Simulation summary

Q: What does DFT-r2SCAN give for Pt2Rh3 (space group R-3m)?
A: The E_f is -0.01 eV atom⁻¹.

Task: estimate the DFT-r2SCAN result for In2BP2As (space group I-4m2).
Answer: E_f -0.01 eV atom⁻¹

Task: estimate the SCAN+rVV10 result for ordered Cu2Cd0.5Hg0.5Br4 (space group Amm2) (remark: doubtful: it includes the strain energy of another functional's geometry).
Answer: E_f -0.61 eV atom⁻¹

Task: estimate the optB86b-vdW result for RuW3Ni2Cu2Al8 (space group Fmmm) (remark: doubtful: it includes the strain energy of another functional's geometry).
Answer: E_f -0.21 eV atom⁻¹

Q: What does MACE-MPA-0 (machine-learned potential) give for InCoSc3 (space group P63/mmc)?
A: The E_f is -0.32 eV atom⁻¹.

Task: estimate the AM05 result for In2Cu2NiAuTi2 (space group P-4m2) (remark: doubtful: it includes the strain energy of another functional's geometry).
Answer: E_f -0.24 eV atom⁻¹

Q: What does DFT-r2SCAN give for Rh6YGe4 (space group P-6m2)?
A: The E_f is -0.79 eV atom⁻¹.

Q: What does LAK give for magnesium indium selenide (MgIn2Se4) (space group I-4)?
A: The E_f is -0.95 eV atom⁻¹.